Calculated properties

compound, symmetry, case, theory, result, measured
ZnMgO2, No. 115, biaxially strained by -1.5% in the (001) plane, PBE+U+D3(BJ), average ε∞ 3.692, -
ReTiS2Te2, No. 187, -, PBE+D3(BJ), electronic DOS in a window of about ±0.2 eV centered on the Fermi energy 0.910 states/eV per atom, -
FeNi, No. 166, -, LAK, total magnetic moment per atom 1.81 Bohr magnetons per atom, "Fe0.5Ni0.5 (alloy, Fm-3m): saturation moment per atom = 1.56 μB (single crystal, 300 K, disordered, volume magnetization)"
PtKCsF6, No. 216, +2% strain applied along the [111] axis, PET-MAD-S 1.6 (machine-learned potential), E_strained − E_unstrained 0.445 meV per atom; uniaxial stress σ (positive in tension) 0.372 GPa, -
NaNbO3 (sodium metaniobate), No. 161, +1.5% strain applied along the [0001] axis, SevenNet-0 (machine-learned potential), E_strained − E_unstrained 1.201 meV per atom; uniaxial stress σ (positive in tension) 2.040 GPa, -
Au3LiO2, No. 166, -, LDA, volume per atom 15.1 A^3/atom, -
ZrS2 (zirconium disulphide), -, isolated sheet, WC, ionization energy 6.92 eV, -
Pb7S6Se, No. 12, +1% strain applied along the [001] axis, PBE, volume per atom 27.6 A^3/atom, -
MnCuRbS2, No. 119, "+1% biaxial strain parallel to (100), zero out-of-plane strain", PBEsol, total magnetic moment per atom 0.00 Bohr magnetons per atom, -
FeCrB2, No. 109, -1% strain applied along the [110] axis, PBE, volume per atom 8.2 A^3/atom, -
IrRu4, No. 8, -1.5% strain applied along the [010] axis, MACE-MPA-0 (machine-learned potential), E_strained − E_unstrained 6.252 meV per atom; uniaxial stress σ (positive in tension) -9.713 GPa, -
AgCrTe2, R3m, "+3% biaxial strain in the (0001) plane, other dimensions held", LDA (VWN), total magnetic moment per atom 0.75 Bohr magnetons per atom, -